Simulation summary

LDA gives a two-dimensional (2D) nanosheet of TiS2 an E_vac − EF of 5.94 eV.
GGA-PBE gives a sheet of AgGaSSe (remark: doubtful) an E_vac − EF of 5.59 eV.
AM05 predicts that a two-dimensional (2D) nanosheet of HfSnSe2Te2 (remark: doubtful) has an E_vac − EF of 5.36 eV.
MS2 gives a sheet of TaS2 (+2% biaxial strain in its plane) an E_vac − EF of 5.17 eV.